| Formula | Symmetry | Case | Theory | Remark | Result | lab value |
|---|---|---|---|---|---|---|
| Pd2CuSn4 | R-3m | - | DFT-PBEsol | without LO-TO splitting | highest optical phonon frequency at Γ 223 cm-1 | - |
| tetragonal Ce1 F1 S1 | P4/nmm | -0.75% biaxial strain parallel to (001) | DFT (r2SCAN) | - | net magnetization 0.33 Bohr magnetons per atom | - |
| Ti$_2$InN MAX phase | - | +3% biaxial strain parallel to (0001) | DFT (r2SCAN) | - | a 3.165 Å; cell length c 13.71 Å; density 6.269 g/cc; mean NN distance 2.332 Å; shortest Ti–neighbor distance in the first coordination shell 2.112 Å; maximum first-shell Ti–neighbour separation r$_{max}$ 2.112 Å | unstrained Ti2InN (hexagonal, P63/mmc): a = 3.07, c = 13.97 Å, density = 6.54 g/cm³ (X-ray density) |
| monoclinic Pd4 Sc3 Zn2 | C2/m | - | hybrid DFT (HSE06) | - | calculated band gap E$_g$ 0.00 eV | - |
| orthorhombic N1 Nb1 Zr2 | Immm | - | DFT-PBEsol | - | DOS within ~0.2 eV of E$_F$ 0.672 states/eV per atom; ⟨v$_F$⟩ 2.726 10⁵ m/s | - |
| WFeNi6 | P4/mmm | at 10 GPa | DFT (r2SCAN) | - | net magnetization 0.68 Bohr magnetons per atom | - |
| TaNbB3 | Amm2 | +1.5% uniaxial strain along [010], other dimensions held | DFT (r2SCAN) | - | DOS within ~0.2 eV of E$_F$ 0.258 states/eV per atom; strain energy per atom 3.303 meV/atom; uniaxial tensile stress (negative in compression) 7.106 GPa | - |
| rhombohedral Ge1 S6 Sn2 | R$\bar{3}$ | - | M06-2X | - | calculated band gap E$_g$ 4.69 eV | - |